We ran RPBE on magnesium at the asymmetric Σ9 (111)/(-1-15)[1-10] tilt boundary in face-centered cubic copper (1 solute atom per 1.00 nm²) (remark: the same calculation in r2SCAN missed its lab check) and found that its segregation energy from a substitutional site in bulk Cu (negative if bound) (most stable site) is -0.40 eV.